DFT results

Crystal, Space group, System, expt., Functional, Calculated Eg (direct) [eV]
hexagonal Lu2O3, -, -, "Lu2O3 (cubic, Ia-3): band gap = 5.8 eV", PBE, 3.653
Cu2InGaO4, P-3m1, -, -, LDA, 1.016
antiperovskite ClNa3O, -, -2% isotropic strain within the (111) plane, -, HSE06@PBE, 3.729
BrISn, -, "isolated sheet, cell parameters taken from PbBrI", -, PW91, 2.638